Computed values

Formula & Space group & Case & Theory & Result \\
\hline
tetragonal SiS2 & - & ε_biax = -3% in the (001) plane & PBE+D3(BJ) & energy relative to the unstrained cell 2.928 meV/atom; mean in-plane stress, positive in tension -0.777 GPa \\
CdZnTe2 & P-4m2, tetragonal & - & GGA-PBE & volume 32.8 Å³/atom \\